shorted capacitor of tetragonal (P4mm) PbTiO3 (001) on SrO-ended SrRuO3(001) and under Al(001), 17 cation layers ending in TiO2, cubic perovskite SrRuO3 and fcc Al coherently strained to the film, ideal abrupt interfaces, single-domain, P ↓ | HSE06 band edges on the r2SCAN+rVV10 line-up (remark: this method missed its lab check; an electrode reconstructed; carriers spilled into the film in r2SCAN+rVV10, so barriers and fields reflect a pinned band edge, not the interface) | electron Schottky barrier height with polarization pointing away from the interface: 0.36 eV | electron injection barrier at the electrode to which the polarization points: 0.31 eV | depth of the valence-band maximum below the electrode Fermi level (P away from the interface): 2.54 eV | hole injection barrier at the electrode to which the polarization points: 2.58 eV